Computed values

alpha-Al2O3, Re dopant on an Al site (ReAl), total magnetic moment 2 μB for q = 0 and 1 μB for q = -1 by hybrid DFT (HSE06) (remark: such barriers missed their lab check, and real ones can be far lower) => classical electron capture barrier at charge 0 from the configuration coordinate diagram 0.26 eV, non-radiative electron-capture barrier by Marcus theory, starting from charge state 0 0.20 eV
chlorine-doped 2H-MoSe2 (P63/mmc) at a doping level of 3.2×10²⁰ atoms/cm³ (1% Se-site substitution), bulk, neutral dopants in a periodic supercell, pristine r2SCAN+rVV10 lattice constants, 3m site symmetry, SOC neglected by TASK on r²SCAN+rVV10 geometries (remark: not checked against measurements; another form is close in energy, and other methods may prefer it; its carriers are neither clearly free nor bound) => computed centre of gravity of the majority-spin impurity band in the band gap above the top of the valence band 1.16 eV, computed onset of the in-gap majority-spin impurity band (VBM set to zero) 1.09 eV, computed upper edge of the majority-spin impurity band in the gap, measured from the valence band maximum 1.21 eV, in-gap impurity band filling (majority spin) 48 %, percentage chlorine character of the dopant-induced in-gap band in the majority spin channel 5 %, in-gap IB weight on the NN atoms of Cl (majority spin, ↑) 54 %
reaction Mo((CH3)3CN)2(N(CH3)2)2* → Mo((CH3)3CN)2(N(CH3)2)* + N(CH3)2* on Si-terminated tetragonal MoSi2(112) precovered with 2.4 N(CH3)2 per nm², slab cell with a surface area of 1.65 nm² by harmonic transition-state theory on r²SCAN+rVV10//rev-vdW-DF2 (remark: the same calculation in rev-vdW-DF2 missed its lab check on clean surfaces' barriers; the surface itself rearranges; the layer rearranges into a higher form than its reference, and a lower one may exist; may be too fast, as any rise to the separated fragments isn't counted) => base-10 logarithm of the forward reaction rate constant in s⁻¹ at 200 °C 1.7, base-10 logarithm of the forward reaction rate constant in s⁻¹ at 300 °C 3.5, base-10 logarithm of the forward reaction rate constant in s⁻¹ at 400 °C 4.8, base-10 logarithm of the reaction probability per incident gas molecule at 300 °C, if not blocked by the layer 0.0
amorphous SiO2 with 4.1 OH per nm², band of the bend of OH bonded to Si (the 2nd highest in wavenumber of 3 such; one mode per cell) at the reacting site after the step O-H* + O-MoOCl3* → (O)2MoOCl2* + HCl (earlier: MoOCl4 binds at O-H and loses Cl as HCl), 1.5 nm² cell by DFT (PBEsol) (remark: not checked against measurements; one small patch, and a learned potential made the glass; another conformer than in r2SCAN+rVV10; the product may have lower forms) => surface-normal component of the infrared intensity per cell 17 km/mol
gaseous SiCl(NCO), name: chloro(isocyanato)silicon by binary-encounter-Bethe (BEB) theory on G0W0 levels//ωB97X-D3(BJ) (remark: not checked against measurements) => total electron ionization cross section at 10 eV 0.00278 Å², total electron ionization cross section at 12 eV 0.328 Å², total electron ionization cross section at 15 eV 1.53 Å², total electron ionization cross section at 20 eV 3.92 Å², total electron ionization cross section at 30 eV 7.42 Å², total electron ionization cross section at 50 eV 10.3 Å²
amorphous Ga-Zn-O with Ga:Zn = 5:1, Ga atom (bonded to 4 O; 3.61 Å from the defect) at an O vacancy holding one H (charge -1; as H on metal; the missing O was bonded to 3 Ga; nearest metals Ga at 1.6 Å, Ga at 2.1 Å, Ga at 2.2 Å, Zn at 3.2 Å and Ga at 3.6 Å) by LAK on r²SCAN geometries (remark: such values missed their lab check; a learned potential made the glass; metals trap two of the electrons) => ⁷¹Ga quadrupole coupling C_Q (eQV_zz/h) -26.2 MHz
zinc indium gallium oxide (ZnInGaO4) (R3m, #160), Ag dopant on a Zn site (AgZn), ordered approximant, 1e20 defects/cc, each with charge +1, excl. free-carrier scattering, directional avg. by HSE06 (partly with r²SCAN force constants) + T-matrix and Boltzmann transport (remark: the same calculation in r2SCAN missed its lab check on dopants that give free carriers; the defect's scattering is probably a little low; the real, disordered material conducts heat much less well) => κ_ph at 300 K for a 20 nm phonon-boundary scattering length 4.92 W/(m·K), κ_ph at 300 K for a 100 nm phonon-boundary scattering length 7.91 W/(m·K), κ_ph at 300 K for a 1000 nm phonon-boundary scattering length 12.5 W/(m·K)
one adsorbed Mn atom on a (111)-oriented Au substrate compressed by 1.5% along both in-plane directions by r²SCAN+rVV10 => ΔE for adatom–surface atom exchange -0.527 eV
clean nickel (111) surface, ordered monolayer of the carboxylic acid C13H26O2 (R-COOH → RCOO* + ½ H2, R = dodecyl), areal density 3.85 nm⁻², 1-molecule supercell by optB88-vdW on rev-vdW-DF2 geometries (remark: not checked against measurements; noisy by about 0.05 eV) => surface work function prior to functionalisation 5.39 eV
amorphous In-Ga-Zn oxide (In:Ga:Zn = 1:1:2), O atom (bonded to 3 In and 1 Zn at 1.95 to 2.29 Å), defect-free, quenched sample 7 by r²SCAN with semicore states (remark: such values missed their lab check; a learned potential made the glass) => ¹⁷O quadrupolar coupling constant C_Q 1.95 MHz
Mo2C (Pbcn), Os migration by the interstitial mechanism, axes a < c < b by RPBE on r²SCAN geometries (remark: not checked against measurements) => migration energy along [001] 0.55 eV, activation energy for migration in three dimensions 1.31 eV, highest saddle-point energy along the Os diffusion path relative to bulk Os 6.64 eV
β-Si3N4(10-10) with 4.5 NH2 per nm² and 4.5 NH per nm², after exchanging 1.5 NH2 per nm² for Br, reaction NH2(surface) + HBr(g) → Br(surface) + NH3(g), 1.32 nm² slab cell by HSE06//r²SCAN+rVV10 (remark: not checked against measurements) => average reaction energy from zero to this coverage -0.15 eV, incremental reaction energy, averaged from 0.8 per nm² up to this coverage -0.07 eV
anatase TiO2 (I41/amd) doped with Si on 3.12% of the Ti sites (9.1×10²⁰ cm⁻³), periodically repeated neutral dopants, lattice constants fixed at the undoped r2SCAN values, no SOC by DFT (r2SCAN) (remark: not checked against measurements) => doping-induced valence band edge shift (aligned at the host cores) 0.024 eV, spectral weight P_Km(k) of the valence band edge state 98 %, Si contribution to the valence band maximum 0.0 %, ΔE_CBM (doped minus undoped, host cores aligned) 0.041 eV, conduction-band-edge spectral weight after doping 95 %, silicon character of the conduction band edge 0.0 %
Zn4SeS3 (P-43m, #215), As dopant on a Zn site (AsZn), atomically ordered alloy by G0W0 from r²SCAN + r²SCAN relaxation energies (remark: a charge may not be stable; the host's gap may be too narrow; not converged with the cell's size; not checked against measurements) => (+2/+1) charge transition level above the VBM 0.38 eV
tetragonal SrTiO3 (I4/mcm, #140), Cd dopant on a Ti site (CdTi), q = -1, S = 1/2, approximately C1 symmetry by hybrid DFT (HSE06) (remark: this charge is never the stable one; some of the distortion may be the host's own) => summed spin population Σρ(Cd) 0.03 electrons, summed spin population Σρ(O) 1.03 electrons, summed spin population Σρ(Sr) -0.01 electrons, summed spin population Σρ(Ti) -0.04 electrons
the reaction HCOOH* → COOH* + H* on Ir(111) precovered with 7.8 CO per nm², 1.03 nm² cell by harmonic transition-state theory on RPBE//rev-vdW-DF2 (remark: the layer rearranges into a higher form than its reference, and a lower one may exist; the saddle is mainly another motion than the bond's breaking; the reactant is unbound in this method, so this means little) => base-10 logarithm of the forward reaction rate constant in s⁻¹ at 200 °C 3.9, base-10 logarithm of the forward reaction rate constant in s⁻¹ at 300 °C 5.4, base-10 logarithm of the forward reaction rate constant in s⁻¹ at 400 °C 6.4
tungsten silicide (WSi2) (I4/mmm, #139), freestanding 2.95 nm thick membrane with (110) surface orientation, made, 13-atomic-layer film with current flowing along [1-10] at 300 K by PBEsol + non-self-consistent spin-orbit coupling on rescaled r²SCAN geometries (remark: not checked against measurements) => ballistic-limit G/W (chemical potential shift Δμ = -0.2 eV) 10.3 G₀/nm, ballistic-limit G/W (chemical potential shift Δμ = -0.1 eV) 9.06 G₀/nm, ballistic-limit G/W (chemical potential shift Δμ = +0.1 eV) 10.4 G₀/nm, ballistic-limit G/W (chemical potential shift Δμ = +0.2 eV) 10.4 G₀/nm
CaF2 (111) surface, reaction Ca* + 2 F* + pyridine(g) → Ca vacancy + CaF2(py)(g) (py = pyridine) at a top Ca atom (originally bonded to 7 F), 1.52 nm² slab cell by r²SCAN+rVV10 (remark: not checked against measurements) => ΔE_rxn per atom removed (overall reaction) 5.46 eV
interstitial C near the interface of SiO2 on 4H-SiC(11-20), 1.3 Å into the amorphous SiO2 from interface 2, bonded to 1 C + 1 H + 1 O + 1 Si at charge +2, bonded to 1 O + 2 Si at charge -2 by hybrid DFT (HSE06) (remark: one site in one model; the defect moves or rebonds away from this site; this method missed its lab check) => defect level (+2/0) above E_V of 4H-SiC 0.77 eV, energy of the 4H-SiC CBM above the +2/0 transition level 2.36 eV, +2/0 trap level above the valence band edge of amorphous SiO2 2.91 eV, (+2/0) charge transition level below the CBM of amorphous SiO2 4.56 eV
the reaction Ni(dmap)2* → Ni(CH3N(CH3)CH2C(CH3)O)(dmap)* + H* on Al-terminated NiAl(100), dmap: 1-dimethylamino-2-propoxide by r²SCAN+rVV10//rev-vdW-DF2 (remark: the same calculation in rev-vdW-DF2 missed its lab check; the barrier may be too low, as DFT didn't follow the whole path) => E_TS − E(gas-phase reactant) -5.03 eV
NH3-promoted aqueous hydrolysis of the Si–H bond in a Si(SiH3)2F-H cluster representing silicon, explicit solvation by 3 further H2O, 1 mol dm⁻³ etchant, by an associative mechanism by r²SCAN-D4/SMD//B3LYP-D4 (remark: this method missed its lab check) => free energy of activation ΔG_act (25 °C, max. rise from reactants or any prior minimum) 30.7 kJ mol⁻¹, log10 of the Eyring rate constant per bond (s⁻¹) at 25 °C and 1 M etchant 7.4
pristine Ge(100) in the p(2×2) buckled-dimer reconstruction after an uptake of 12.5 Br atoms nm⁻², recoil ejection of GeBr2 from the surface, GeBr2 group with 2 Ge–Ge bonds to the solid and its Ge at 1.57 Å below the outermost atom, launched as a whole along the outward normal, 1.28 nm² surface cell, T = 0 K by DFT (r2SCAN) (remark: this method missed its lab check on differences between elements' cohesive energies) => rigid separation energy of neutral GeBr2 from the surface (no atoms relaxed) 2.14 eV
aqueous reaction Si(CH3)2(OSiH3)(CH=CH2) + H2O → Si(OH)(CH3)2(CH=CH2) + SiH3(OH), undissociated species, c = 1 mol/L, pure H2O as implicit solvent only by PBE0-D3(BJ)/SMD//B3LYP-D4 (remark: checked against only a few measurements) => Δ_rG(25 °C) 9.3 kJ mol⁻¹
clean AlN(10-10), ordered monolayer of the alcohol C8H18O (R-OH → RO* + H*, R = octyl, H* on a surface anion), areal density 2.59 nm⁻², 2-molecule supercell by optB88-vdW on rev-vdW-DF2 geometries (remark: this kind of calculation missed its lab check; such changes were mostly too negative) => surface-dipole contribution to the work function change on coating (vacuum-level step, no band bending) -0.35 eV